Formula  Theory  G_iso [GPa]  Isotropic Young's modulus [GPa]  Polycrystalline Poisson's ratio ν  Elastic constant C11 [GPa]  Elastic constant C12 [GPa]  Elastic constant C13 [GPa]
skutterudite CoAs3  PBE0  103  242  0.180  281  48.4  48.4